First-principles data

the reaction GaH(AsH3)(g) + e⁻ → GaH⁺(g) + AsH3(g) + 2e⁻ was studied in ωB97M-V//ωB97X-D3(BJ) (remark: not checked against measurements), where its thermochemical threshold energy at 0 K equals 8.60 eV.